DFT results

According to HSE06 at r2SCAN's lattice, the boron–lithium complex (B_Si–Li_i) in Si (silicon) (charge 0, C3v symmetry, local vibrational mode: the 2nd highest of 2, 2-fold degenerate) has a harmonic wavenumber (64-site cell, one k-point) of 583 cm-1. According to r2SCAN+rVV10, the band of the O-H stretch of weakly hydrogen-bonded OH bonded to Si (one mode per cell) at the reacting site before the step O-H* + Si(nPr)Cl3 → O-Si(nPr)Cl2* + HCl on α-cristobalite SiO2(101) slab bearing 4.9 single silanols (≡Si-OH) per square nanometer of surface (computational cell 1.6 nm² in area) (remark: such values missed their lab check in r2SCAN+rVV10) has a harmonic wavenumber of 3697 cm-1 and a harmonic wavenumber with D in place of H of 2693 cm-1.